First-principles data

With r2SCAN+rVV10, we obtain for trisilylamine adsorbed on AlN(0001), with NH2 on three in four of the top Al atoms and NH3 on the rest (coverage 1.00 per nm², intact) (remark: not checked against measurements; the slab has an unscreened polarization field) an adsorption energy (negative if bound) of -0.51 eV. Calculations on the reaction Ir(EtCp)(cod)* → Ir(cyclo[C(CHCH3)CHCHCHCH])(cod)* + H* on Ir(111) precovered with 1.2 (EtCp) per nm² (1.61 nm² cell, cod: 1,5-cyclooctadiene) with harmonic transition-state theory on RPBE//rev-vdW-DF2 (remark: the barrier may be too high, as the path starts above the reactants' lowest state; may be too fast, as any rise to the separated fragments isn't counted; the reactant is unbound in this method, so this means little) yield a log10 kf(200 °C) in s⁻¹ of 1.9, a log10 kf(300 °C) in s⁻¹ of 3.7 and a log10 kf(400 °C) in s⁻¹ of 5.0. Calculations on silicon-doped wurtzite Al0.75Sc0.25N (18.8% of the cation sites) with 6.25% compensating cation vacancies (stress-free, one quasi-random Al24Sc12Si9N48 cell) with r2SCAN+rVV10 yield a mass density ρ of 3.350 g/cm3, an effective polar phonon wavenumber perpendicular to c of 626 cm⁻¹ and an effective polar phonon frequency for E ∥ c of 422 cm⁻¹. With harmonic transition-state theory on RPBE//rev-vdW-DF2, we obtain for the CH3C(CH2)N* + O* → CH3C(CH)N* + OH* step on the (110) surface of Mo a log10 of the forward rate constant in s⁻¹ at 200 °C, per site at unit coverages of -0.1, a log10 of the forward rate constant in s⁻¹ at 300 °C, per site at unit coverages of 2.2, a log10 of the forward rate constant in s⁻¹ at 400 °C, per site at unit coverages of 3.8 and a log10(k_rev/s⁻¹) at 300 °C, per site at unit coverages of 8.2. With r2SCAN with semicore states, we obtain for an O atom (bonded to 2 In, 1 Ga and 1 Zn at 1.83 to 2.31 Å) in In-Ga-Zn oxide (amorphous, 2:1:1 metal atomic ratio) (defect-free, quenched sample 3) (remark: such values missed their lab check; a learned potential made the glass) an oxygen-17 quadrupolar coupling C_Q of 3.06 MHz. Calculations on an O atom (bonded to 2 In and 1 Ga; 3.38 Å from the defect) at an O vacancy holding one H (charge +1; as H on metal; the missing O was bonded to 1 In and 3 Zn; nearest metals Zn at 1.9 Å, Zn at 2.3 Å, In at 2.6 Å, Zn at 2.9 Å and Ga at 3.2 Å) in InGaZnO4 (amorphous, quench rate = 270 K/ps) with HSE06 on r2SCAN geometries (remark: such values missed their lab check; a learned potential made the glass; includes a lasting rearrangement of the glass) yield an oxygen-17 quadrupolar coupling C_Q of 2.48 MHz. With LAK on r2SCAN geometries, we obtain for an O atom (bonded to 1 In and 2 Ga at 1.83 to 2.07 Å) in In-Ga-Zn oxide (amorphous, 3:1:1 metal atomic ratio) (defect-free, quenched sample 3) (remark: such values missed their lab check; a learned potential made the glass) an oxygen-17 quadrupolar coupling C_Q of 4.44 MHz. Calculations on w-SiC with a 180° domain wall on (21-30) (an IDB* with a kink every 2½ cells, whose step moves those kinks, at -2% biaxial strain across the polar axis) with LDA on r2SCAN+rVV10 geometries (remark: not checked against measurements) yield a domain wall formation energy per unit area of 616.6 mJ/m² and a DW migration barrier (whole wall, one step) of 410.6 mJ/m². With ωB97M-V//ωB97X-D3(BJ), we obtain for gaseous RuO2F (name: fluorodioxoruthenium) (remark: not checked against measurements; the double hybrid and the other functionals disagree; a ground state's spin is unsure) an AIE of 10.98 eV. Calculations on Sc-substituted polar orthorhombic Hf0.5Zr0.5O2 with Sc on 18.8% of cation sites and 4.69% of the O sites vacant to compensate it (stress-free, one quasi-random Hf13Zr13Sc6O61 cell) with r2SCAN+rVV10 (remark: not checked against measurements; the polar phase is strongly distorted; a more distorted form of the stress-free polar phase is lower) yield an a-axis lattice constant of 5.176 Å, a unit-cell parameter b of 5.054 Å and a lattice constant c of 5.077 Å. Calculations on P-doped 4H-SiC (P6₃mc, 1.56% of Si sites substituted, 7.6×10²⁰ cm⁻³) (periodic array of neutral dopants, site beside 4 C (quasi-cubic), at the undoped r2SCAN lattice, site symmetry 3m, no spin-orbit coupling) with TASK on r2SCAN geometries (remark: the same calculation in HSE06 missed its lab check; another form is close in energy, and other methods may prefer it) yield a calculated doping-induced band gap change between the host-like band edges of -0.036 eV. With r2SCAN+rVV10, we obtain for initially bare Ru(0001), after adsorbing 5.3 Cl per nm² (0.76 nm² cell) an initial-state mean Bader charge of the surface ruthenium atoms that go on to bond 1 added Cl of -0.06 e, a mean net atomic charge (Bader) after modification, surface Ru with 1 added Cl neighbors of 0.12 e, a mean Ru–Ru back-bond length before modification, for back bonds that stay intact, surface Ru bonded to 1 of the added Cl of 2.656 Å and a mean bond distance from surface Ru carrying 1 added Cl to its back-bonded Ru neighbours, intact bonds, after modification of 2.654 Å.